DFT results

| Formula | Space group | Method | Plasma energy [eV] | vF,rms [×10⁵ m/s] | Product of resistivity and mean free path [×10⁻¹⁶ Ω m²] | Lowest Drude plasma frequency [eV] | Drude plasma energy (maximum over directions) [eV] | ρ × λ (best axis) [×10⁻¹⁶ Ω m²] |
|---|---|---|---|---|---|---|---|---|
| La3AgAl | C2/m, No. 12 | r2SCAN | 2.26 | 2.54 | 26.3 | 2.01 | 2.44 | 23.6 |